First-principles data

## Co8Cr (I4/mmm, #139)
PBEsol results
remark: doubtful
E_form: 0.03 eV/atom